Calculated properties

Crystal	System	Functional	Remark	Shortest Hf-O bond length between adsorbate and surface [Å]	Largest adsorption-induced change in Hf-Cl bond length [Å]
HfCl4 adsorbed on Si-CH3-terminated a-SiO2 (4.1 Si-CH3 nm⁻²)	coverage 0.69 × 10¹⁴ cm⁻², molecular state	r2SCAN+rVV10	one small patch, and a learned potential made the glass; at best metastable, as a reacted form is lower in r2SCAN+rVV10	2.35	0.096